DFT results

Compound & Symmetry & experimental value & Theory & Result \\
\hline
In$_{8}$Sr & I4/mmm & - & r2SCAN meta-GGA & density 6.77 g/cm³; energy above competing phases 54 meV/atom; cohesive energy 2.51 eV/atom; states at Fermi level 0.45 per eV per atom \\
LiBrClO$_{2}$ & C2/m & - & r²SCAN+D4 & density 2.61 g/cm³ \\
NiSe$_{6}$I$_{2}$ & P$\bar{1}$ & - & r²SCAN+rVV10 & density 5.23 g/cm³; energy above competing phases 47 meV/atom; cohesive energy 2.74 eV/atom \\
Ba2(NO3)(OH)3 & P-62m & - & r²SCAN+rVV10 & density 4.14 g/cm³; energy above competing phases -10 meV/atom; cohesive energy 4.49 eV/atom \\
RuZr$_{4}$As & I422 & - & r²SCAN+rVV10 & density 7.68 g/cm³; cohesive energy 6.31 eV/atom; states at Fermi level 0.804 per eV per atom \\
Sc$_{2}$CI$_{2}$ & P$\bar{3}$m1 & - & r²SCAN+rVV10 & density 5.11 g/cm³; energy above competing phases 24 meV/atom; cohesive energy 4.91 eV/atom \\
Ti$_{2}$Zn$_{3}$MgO$_{8}$ & C2/m & - & r2SCAN meta-GGA & density 4.93 g/cm³; energy above competing phases 4 meV/atom; cohesive energy 5.30 eV/atom \\
LaCaH$_{5}$ & R3m & - & DFT (PBEsol) & density 3.73 g/cm³ \\
SnZnF$_{6}$ & R$\bar{3}$ & - & r2SCAN meta-GGA & density 4.66 g/cm³; energy above competing phases -78 meV/atom; cohesive energy 3.94 eV/atom \\
Al$_{2}$Cu$_{2}$La & I4/mmm & - & DFT (PBEsol) & density 5.84 g/cm³; states at Fermi level 0.63 per eV per atom \\
Ru$_{2}$ScSi$_{2}$ & I4/mmm & - & DFT (PBEsol) & density 6.51 g/cm³; states at Fermi level 0.56 per eV per atom \\
KIrH4 & P4/mmm & - & r2SCAN meta-GGA & density 6.07 g/cm³; cohesive energy 3.06 eV/atom; states at Fermi level 0.04 per eV per atom \\
LiAc$_{2}$O$_{6}$P & P2/c & - & r²SCAN+rVV10 & density 6.78 g/cm³; energy above competing phases 36 meV/atom; cohesive energy 6.23 eV/atom \\
NbSn$_{2}$S$_{2}$ & R3m & - & r2SCAN meta-GGA & density 5.89 g/cm³; energy above competing phases 83 meV/atom; cohesive energy 4.48 eV/atom; states at Fermi level 0.36 per eV per atom \\
NbLi$_{2}$NaSe$_{4}$ & C2 & - & r²SCAN+rVV10 & density 4.26 g/cm³; energy above competing phases 31 meV/atom; cohesive energy 3.89 eV/atom \\
CaCu2 & Imma & - & rev-vdW-DF2 & density 5.07 g/cm³; energy above competing phases -6 meV/atom; states at Fermi level 0.38 per eV per atom \\
AlCr$_{4}$B$_{4}$ & Immm & - & r2SCAN meta-GGA & density 5.83 g/cm³; energy above competing phases -9 meV/atom; cohesive energy 5.12 eV/atom; states at Fermi level 0.33 per eV per atom \\
Li$_{2}$ThC$_{3}$N$_{6}$ & R$\bar{3}$c & - & r2SCAN meta-GGA & density 3.88 g/cm³; cohesive energy 5.79 eV/atom \\
LaZn2Sn2 & I4/mmm & - & r2SCAN meta-GGA & density 7.15 g/cm³; states at Fermi level 0.24 per eV per atom \\
RhNbB & Pnma & - & r2SCAN meta-GGA & density 9.30 g/cm³; energy above competing phases 107 meV/atom; cohesive energy 6.63 eV/atom; states at Fermi level 0.63 per eV per atom \\
Sn$_{2}$Li$_{7}$ & Cmmm & density 2.99 g/cm³ (orthorhombic, directly measured density) & r2SCAN meta-GGA & density 2.98 g/cm³; energy above competing phases 2 meV/atom; cohesive energy 2.36 eV/atom; states at Fermi level 0.14 per eV per atom \\
NiCa$_{2}$LiN$_{2}$ & Pmmm & - & r2SCAN meta-GGA & density 3.18 g/cm³; cohesive energy 4.10 eV/atom; states at Fermi level 0.205 per eV per atom \\
AgGeI$_{3}$ & P6$_{3}$22 & - & r²SCAN+rVV10 & density 5.71 g/cm³; energy above competing phases 55 meV/atom; cohesive energy 2.55 eV/atom \\
CuFeSe2 & I-42d & density 5.45 g/cm³ (eskebornite, X-ray density) & r2SCAN meta-GGA & density 5.46 g/cm³; cohesive energy 3.76 eV/atom \\